Computed values

When an O atom (bonded to 3 Ga; 2.55 Å from the defect) at an O vacancy holding one H (charge -1; as H on metal; the missing O was bonded to 1 In, 1 Ga and 1 Zn; nearest metals In at 1.6 Å, Ga at 1.7 Å, Zn at 2.5 Å, Zn at 2.7 Å and Ga at 3.7 Å) in amorphous InGaZnO$_{4}$ (a-InGaZnO$_{4}$) is calculated with r2SCAN meta-GGA (remark: not checked against measurements; a learned potential made the glass; metals trap two of the electrons, and in HSE06 such forms are almost never as stable as charge +1; without the cell's charged background, about 0.2 eV higher per unit of positive charge; with the core hole its sign may differ), the O 1s binding energy shift in the initial-state approximation, relative to the O mean in the pristine film is 0.40 eV and the O 1s BE shift (initial state only, same atom, defective minus pristine) is -0.34 eV. We ran PBEsol (partly with r2SCAN force constants) + T-matrix and Boltzmann transport on carbon on the aluminum site in zinc-blende AlAs (charge -1, no free-carrier scattering, 1e20 defects/cm³) (remark: the same calculation in r2SCAN missed its lab check on dopants that give free carriers; from a small supercell, whose images affect the defect strongly) and found that its lattice thermal conductivity κ$_{L}$ at 300 K in the mass-only approximation for defect scattering is 66.6 W/(m·K).